DFT results

[DD-RSH-CAM] HgCdSiSe4 (I-4, No. 82): calculated energy gap = 2.24 eV
[LDA] YCaS2 (P63/mmc, No. 194), (11-20) facet, 3.9 Å film: calculated energy gap = 0.00 eV
[HSE06] Au2TlRbI4 (I222, No. 23): calculated energy gap = 3.74 eV
[PBEsol+D3(BJ)] Rb4Al5In (Imm2): calculated energy gap = 0.00 eV
[PBEsol] Pt3NiPd2Si4 (Amm2, No. 38): calculated energy gap = 0.00 eV
[HSE06] NbNaK2O4 (I-4, No. 82), (100) facet, 5.7 Å film: calculated energy gap = 4.99 eV
[HSE06] AlTi4SiC2 (P-6m2, No. 187), (11-20) facet, 6.1 Å film: calculated energy gap = 0.00 eV
[HISS+SOC] RbMgAgTe2 (I-4m2), (100) surface, 11.2 Å film: calculated energy gap = 1.62 eV
[LDA] Sn2OFBr (Cmme, No. 67), (110) facet, 10.3 Å film: calculated energy gap = 2.05 eV
[optB86b-vdW] GaNb2B (P63/mmc, No. 194): calculated energy gap = 0.00 eV
[HSE03] SnPdRhHf (F-43m, No. 216): calculated energy gap = 0.00 eV
[r2SCAN] Rh6Ca2B (Fm-3m, No. 225): calculated energy gap = 0.00 eV